DFT results

| crystal | system | functional | remark | result |
|---|---|---|---|---|
| hydroxylated monoclinic HfO2(001), with 7.6 bridging OH per nm², after replacing 3.8 OH per nm² by Cl | A = 1.05 nm² per surface cell | r²SCAN+rVV10 | from a provisional projection | baseline mean ICOHP per surviving Hf–O back bond, prior to modification, surface Hf that goes on to bond 1 added Cl -5.16 eV; mean ICOHP per intact Hf–O back bond in the modified surface, surface Hf carrying 1 added Cl -4.98 eV |
| gas-phase reaction Ti(MeCp)F3 → Ti(MeCp)F2 + F | - | a collision-limit estimate on PBE0-D3(BJ) | not checked against measurements | log10 of the upper-bound first-order rate constant (s⁻¹) in the high-pressure limit at 200 °C -38.1; log10 of the upper-bound first-order rate constant (s⁻¹) in the high-pressure limit at 300 °C -28.4; log10 of the upper-bound first-order rate constant (s⁻¹) in the high-pressure limit at 400 °C -21.6 |
| indium gallium oxide (amorphous, 3 In per 1 Ga) | O atom (bonded to 4 In; 3.94 Å from the defect) at interstitial H (charge -1; as H on metal; nearest metals In at 1.8 Å, In at 1.9 Å, Ga at 2.8 Å, Ga at 3.2 Å and In at 3.5 Å) | HSE06 on r²SCAN geometries | such values missed their lab check; a learned potential made the glass; usually not the lowest form at this charge | oxygen-17 quadrupolar coupling C_Q 2.04 MHz |
| 4H-CSi | carbon-site beryllium, 4H, C(k) site, q = +4, off-center Be (vacancy-interstitial-like), no phonon-carrier scattering, orientational average | HSE06 (partly with r²SCAN force constants) + T-matrix and Boltzmann transport | the same calculation in r2SCAN missed its lab check on dopants that give free carriers; the defect's scattering is probably a little low; rough, as it's largely extrapolated to long waves; from a small supercell, whose images affect the defect strongly | phonon thermal conductivity at 300 K and a defect density of 1 × 10²¹ cm⁻³ 88.5 W/(m K) |